Q: What does r2SCAN give for intermetallic Ba3NiCu2 [P63/mmc]?
A: The formation energy per atom is 0.0 eV/atom.

Q: What does r2SCAN+rVV10 give for BaNiSn3 [I4mm]?
A: The formation energy per atom is -0.5 eV/atom.

Q: What does PBE give for lanthanum indium nitride (La5InN4) [Cmmm]?
A: The formation energy per atom is -1.1 eV/atom.

Task: estimate the r2SCAN result for zirconium iridium boride (Zr5Ir3B) [P63/mcm] (nonmagnetic calculation).
Answer: formation energy per atom -0.7 eV/atom

Task: estimate the r2SCAN+rVV10 result for Ba3Ir4Ge4 [I-43m].
Answer: formation energy per atom -0.6 eV/atom

Q: What does r2SCAN+D4 give for ZnSbO2Cl [Cmcm]?
A: The formation energy per atom is -1.4 eV/atom.

Q: What does r2SCAN give for thallium vanadium sulfide (TlV6S8) [P-3] (nonmagnetic calculation)?
A: The formation energy per atom is -1.1 eV/atom.

Task: estimate the r2SCAN result for lanthanum copper selenide (LaCuSe2) [P21/c].
Answer: formation energy per atom -1.5 eV/atom

Q: What does r2SCAN give for intermetallic Ti4MoSn3 [P-31m]?
A: The formation energy per atom is -0.3 eV/atom.

Task: estimate the r2SCAN+rVV10 result for BaIn2SiTe6 [I422].
Answer: formation energy per atom -0.7 eV/atom

Q: What does r2SCAN give for LuIr4B4 [P42/n]?
A: The formation energy per atom is -0.5 eV/atom.

Q: What does r2SCAN give for RbBaBiF6 [P-6]?
A: The formation energy per atom is -3.2 eV/atom.

Task: estimate the r2SCAN+rVV10 result for Li4TaO4F [C2/m].
Answer: formation energy per atom -2.8 eV/atom

Q: What does r2SCAN+rVV10 give for sodium strontium chloride (Na2SrCl4) [Pbam]?
A: The formation energy per atom is -2.4 eV/atom.

Q: What does r2SCAN give for magnetoplumbite-type PbAl12O19?
A: The formation energy per atom is -3.2 eV/atom.

Task: estimate the r2SCAN result for scandium copper thallium phosphide (ScCu2TlP2) [P-3m1].
Answer: formation energy per atom -0.6 eV/atom

Q: What does PBEsol give for intermetallic LaZnGa [P63mc]?
A: The formation energy per atom is -0.5 eV/atom.

Task: estimate the r2SCAN result for LiSbO3 [Fddd].
Answer: formation energy per atom -1.8 eV/atom

Task: estimate the r2SCAN result for intermetallic AcPt2Pb2 [P4/nmm].
Answer: formation energy per atom -0.7 eV/atom

Task: estimate the r2SCAN result for cesium tungsten molybdenum arsenide (Cs3W2Mo4As6) [I4/mmm].
Answer: formation energy per atom -0.3 eV/atom

Q: What does r2SCAN give for intermetallic LaScCu2 [P4/mmm]?
A: The formation energy per atom is -0.2 eV/atom.

Task: estimate the r2SCAN result for CaLaNiCu3 [Cm].
Answer: formation energy per atom -0.1 eV/atom

Q: What does r2SCAN give for yttrium cobalt iodide (Y2Co2I) [P-6m2]?
A: The formation energy per atom is -0.6 eV/atom.

Experimentally, CuS (covellite, P63/mmc) has a formation enthalpy of -53.1 kJ/mol (298.15 K).
Q: What does r2SCAN give for copper sulfide (CuS) [R-3m]?
A: The formation energy per atom is -0.3 eV/atom.